DFT results

crystal, symmetry, case, functional, remark, result
gaseous MoOI4, -, -, ωB97X-D3(BJ), -, permanent electric dipole moment (μ) 0.46 D
bare Co(0001), -, "reaction C6H17N2Si* + H2 → SiMe2(NMe2)2 + H* at a full inhibitor layer of bis(dimethylamino)dimethylsilane (bound by SiMe2(NMe2)2 → SiC6H17N2* + ½ H2; 0.7 per nm²), 1.47 nm² cell, gas at 10 Pa", transition-state theory on r²SCAN+rVV10, this method missed its lab check on layers' densities and losses; a higher saddle may lie on the way; includes a rearrangement of the surface, "Arrhenius activation energy E_a with the adsorbed state as initial state, T = 250 °C 0.44 eV; log10(ν / s⁻¹) of the reaction out of the adsorbed state at 250 °C 15.4; lg(k/s⁻¹) for the reaction starting from the adsorbed state, 250 °C 11.2"
C, Fd-3m, "Ce on C's site, neutral, 1e20 defects/cm³", HSE06 (partly with r²SCAN force constants) + T-matrix and Boltzmann transport, "the same calculation in r2SCAN missed its lab check; from a small supercell, whose images affect the defect strongly", "avg. phonon-defect scattering rate (ΔIFC only, f = 4 THz) 2.5 ns⁻¹; avg. phonon-defect scattering rate (ΔIFC only, f = 6 THz) 19 ns⁻¹; avg. phonon-defect scattering rate (ΔIFC only, f = 8 THz) 140 ns⁻¹; avg. phonon-defect scattering rate (ΔIFC only, f = 12 THz) 300 ns⁻¹; avg. phonon-defect scattering rate (ΔIFC only, f = 16 THz) 170 ns⁻¹; avg. phonon-defect scattering rate (ΔIFC only, f = 24 THz) 140 ns⁻¹"
amorphous Al2O3 with 7.2 OH per nm², -, "reaction [C4H12NSi]* + Mo(C6H6)2 → [C4H12NSi]Mo(C6H6)* + C6H6 at a full inhibitor layer of bis(dimethylamino)dimethylsilane (bound by SiMe2(NMe2)2 + H* → SiC4H12N* + C2H7N; 1.8 per nm²), less one molecule per cell,, 1.11 nm² cell", HSE06-D3(BJ)//r²SCAN+rVV10, not checked against measurements; an unconfirmed saddle; one patch of a glass that a learned potential made; the slab has a lower form, activation energy E_a referenced to the adsorbed state 3.27 eV
SiHCl adsorbed on Co/Si-terminated CoSi2(110), -, -, rev-vdW-DF2, -, "adsorbate net charge from Bader charge analysis 0.07 e; work-function difference between the surface with and without the adsorbate, one adsorbate per 1.21 nm² 0.14 eV; highest-frequency harmonic mode of the adsorbate 2143 cm⁻¹"
"wurtzite Al0.917Y0.083N, 180° domain wall, (21-30) wall plane", -, "IDB*, kink density 1 per 2.5 cells, wall displacement via kink migration, single random-alloy realization, 216 sites", r²SCAN+rVV10, -, a-axis lattice parameter (single domain) 3.161 Å; single-domain lattice constant c 5.038 Å
amorphous HfO2 film surface with an areal OH density of 6.7/nm², -, "reaction O-[C6H11]* + MoO2Cl2 → O-MoOCl2(O[C6H11])* at a full inhibitor layer of 3-hexyne (bound by hexyne + H* → C6H11*; 2.5 per nm²), slab cell with a surface area of 1.19 nm²", r²SCAN+rVV10, "not checked against measurements; from a constrained structure, not a true saddle; one patch of a glass that a learned potential made", ΔE‡ relative to the separated reactants 0.96 eV; activation energy E_a referenced to the adsorbed state 1.39 eV
copper, Fm-3m, "substitutional Ti-S pair (both on Cu sites), periodic simulation cell of 108 sites", PBEsol on rescaled r²SCAN geometries, the same calculation in r2SCAN missed its lab check on indium's pairs in Cu and Ag, maximum binding energy among the configurations examined (attraction positive) 0.335 eV
clean W(110), -, "F atom (bonded to Mo; one of 3 alike) of intact adsorbed MoF6, surface coverage 0.88 nm⁻²", PBEsol ΔSCF on r²SCAN+rVV10 geometries, "not checked against measurements; partly dissociated, with a bond stretched by over 18%; at best metastable, as a reacted form is lower", F 1s binding energy shift relative to F bonded to Mo in gas-phase MoF6 (work function of the adsorbate-free surface added) -4.66 eV
zinc(II) selenide, -, H_{i} center, r²SCAN, -, Bader charge on H for defect charge state q = +1 -0.10 e; Bader charge on H for defect charge state q = -1 -0.49 e
NiSi, Pnma, "interstitial P, most stable site, P takes a site of Ni and pushes that atom out, P next to 3 Ni and 4 Si, host Ni displaced off the lattice sites", r²SCAN, "rough, from a coarse k-mesh", Ω_rel 17.8 Å^3
bare Ru(0001), -, "reaction Ru(C6H6)(chd) → C12H13Ru* + H* (by C-H scission; Ru(C6H6)(chd) = (benzene)(1,3-cyclohexadiene)ruthenium), 1.01 nm² cell, gas at 10 Pa", transition-state theory on r²SCAN+rVV10, this method missed its lab check on sticking probabilities; crowded by its periodic images, "log10(k_rev/s⁻¹) at 250 °C 8.4; base-10 logarithm of the reactive sticking coefficient, 250 °C 0.0"